Computed values

- Re [P6₃/mmc, hexagonal], freestanding [2-1-10]-oriented nanowire, 0.45 nm in diameter,, periodic cell containing 3 atoms: DFT (r2SCAN) broken-bond fraction of the ideal bulk-truncated structure (bulk bonds ≤ 3.29 Å) 56 %, fraction of undercoordinated atoms in the ideal bulk-cut structure 100 %